Calculated properties

B2 YIn, r²SCAN geometry | PBEsol | G/A (ballistic) across (001) 0.338 ×10¹⁵ S/m² | G/A (ballistic) across (110) 0.352 ×10¹⁵ S/m² | G/A (ballistic) across (111) 0.349 ×10¹⁵ S/m²
BaHg2Tl2 (space group P42/mnm), r2SCAN structure | PBEsol | G/A (ballistic) across (001) 0.288 ×10¹⁵ S/m² | G/A (ballistic) across (100) 0.209 ×10¹⁵ S/m² | G/A (ballistic) across (110) 0.214 ×10¹⁵ S/m² | G/A (ballistic) across (101) 0.282 ×10¹⁵ S/m² | G/A (ballistic) across (111) 0.275 ×10¹⁵ S/m²
W (space group Im-3m) | r2SCAN + spin-orbit coupling (remark: not checked against measurements) | G/A (ballistic) across (001) 0.763 ×10¹⁵ S/m² | G/A (ballistic) across (110) 0.694 ×10¹⁵ S/m² | G/A (ballistic) across (111) 0.733 ×10¹⁵ S/m² | ballistic conductance per area, mean over all planes 0.731 ×10¹⁵ S/m²
NiHg4 (space group Im-3m), r2SCAN structure | LAK | G/A (ballistic) across (001) 0.276 ×10¹⁵ S/m² | G/A (ballistic) across (110) 0.294 ×10¹⁵ S/m² | G/A (ballistic) across (111) 0.312 ×10¹⁵ S/m²
Nb5B6 (space group Cmmm), r2SCAN structure, axes a < c < b | r2SCAN + spin-orbit coupling | G/A (ballistic) across (001) 0.562 ×10¹⁵ S/m² | G/A (ballistic) across (100) 0.621 ×10¹⁵ S/m² | G/A (ballistic) across (010) 0.575 ×10¹⁵ S/m² | G/A (ballistic) across (110) 0.622 ×10¹⁵ S/m² | G/A (ballistic) across (101) 0.580 ×10¹⁵ S/m² | G/A (ballistic) across (011) 0.562 ×10¹⁵ S/m²
Hf1 Pt1 Si1 (space group Pnma), at the r2SCAN equilibrium geometry, lattice constants ordered b < a < c | LAK (remark: its Fermi surface is small, so slight doping could change this greatly) | G/A (ballistic) across (111) 0.0528 ×10¹⁵ S/m²
L12 Al₃Lu, r²SCAN geometry | PBEsol | G/A (ballistic) across (001) 0.603 ×10¹⁵ S/m² | G/A (ballistic) across (110) 0.600 ×10¹⁵ S/m² | G/A (ballistic) across (111) 0.577 ×10¹⁵ S/m²
Hg1 Pt2 Se3 (space group P3̄m1), r²SCAN geometry | LAK | G/A (ballistic) across (0001) 0.0676 ×10¹⁵ S/m² | G/A (ballistic) across (101̄0) 0.0844 ×10¹⁵ S/m² | G/A (ballistic) across (112̄0) 0.0848 ×10¹⁵ S/m² | G/A (ballistic) across (101̄1) 0.0749 ×10¹⁵ S/m²
B2 MgAu | r2SCAN + spin-orbit coupling (remark: not checked against measurements) | G/A (ballistic) across (001) 0.800 ×10¹⁵ S/m² | G/A (ballistic) across (110) 0.836 ×10¹⁵ S/m² | G/A (ballistic) across (111) 0.879 ×10¹⁵ S/m² | ballistic conductance per area, mean over all planes 0.836 ×10¹⁵ S/m²
L21 Ni₂ZnGe | r2SCAN (remark: not checked against measurements) | G/A (ballistic) across (001) 1.06 ×10¹⁵ S/m² | G/A (ballistic) across (110) 1.04 ×10¹⁵ S/m² | G/A (ballistic) across (111) 1.05 ×10¹⁵ S/m² | ballistic conductance per area, mean over all planes 1.05 ×10¹⁵ S/m²
AuIn2 (space group Fm-3m) | HSE06 (remark: not checked against measurements) | G/A (ballistic) across (001) 0.679 ×10¹⁵ S/m² | G/A (ballistic) across (110) 0.676 ×10¹⁵ S/m² | G/A (ballistic) across (111) 0.701 ×10¹⁵ S/m² | ballistic conductance per area, mean over all planes 0.685 ×10¹⁵ S/m²
ε-AuSn₂, r2SCAN-relaxed structure, a < b < c | PBEsol | G/A (ballistic) across (111) 0.330 ×10¹⁵ S/m²
Lu1 Tl3 (space group Pm3̄m), r²SCAN geometry | r2SCAN + spin-orbit coupling | G/A (ballistic) across (001) 0.608 ×10¹⁵ S/m² | G/A (ballistic) across (110) 0.613 ×10¹⁵ S/m² | G/A (ballistic) across (111) 0.599 ×10¹⁵ S/m²
ZrSi2-type LuGe₂ | HSE06 (remark: not checked against measurements) | G/A (ballistic) across (111) 0.635 ×10¹⁵ S/m² | ballistic conductance per area, mean over all planes 0.580 ×10¹⁵ S/m²
LaGaBi2 (space group P6/mmm), r2SCAN structure | LAK (remark: without dispersion, so weakly bound layers or chains may lie too far apart) | G/A (ballistic) across (0001) 0.338 ×10¹⁵ S/m² | G/A (ballistic) across (101̄0) 0.174 ×10¹⁵ S/m² | G/A (ballistic) across (112̄0) 0.172 ×10¹⁵ S/m² | G/A (ballistic) across (101̄1) 0.321 ×10¹⁵ S/m²
Lu5Si3 (space group P63/mcm), r2SCAN structure | PBEsol | G/A (ballistic) across (0001) 0.231 ×10¹⁵ S/m² | G/A (ballistic) across (101̄0) 0.207 ×10¹⁵ S/m² | G/A (ballistic) across (112̄0) 0.207 ×10¹⁵ S/m² | G/A (ballistic) across (101̄1) 0.229 ×10¹⁵ S/m²